First-principles data

crystal; system; method; remark; result
amorphous In-Zn-O with In:Zn = 1:5; "O atom (bonded to 4 Zn; 2.93 Å from the defect) at an O vacancy (charge 0; the missing O was bonded to 4 Zn; nearest metals Zn at 1.6 Å, Zn at 1.7 Å, Zn at 1.8 Å, Zn at 2.5 Å and In at 3.0 Å)"; LAK on r²SCAN geometries; "such values missed their lab check; a learned potential made the glass; it may ionize in a larger cell"; ¹⁷O QCC (C_Q) 1.17 MHz
4H-SiC; Be dopant on a Si site, 4H polytype, charge 0, spin 1, on the hexagonal site of Si, about Cs symmetry, nucleus: Si with 4 C at 1.87 to 1.90 Å, 1.87 Å from the atom with the most spin, mean of 2 alike, the higher in isotropic coupling's size of 2 such; DFT-HSE06; the isotropic part lacks core polarization; "smallest-magnitude principal value of the ²⁹Si hyperfine tensor 11.0 MHz; intermediate-magnitude principal value of the ²⁹Si hyperfine tensor 13.7 MHz; ²⁹Si HF tensor principal value A_ii (largest in magnitude) 14.5 MHz"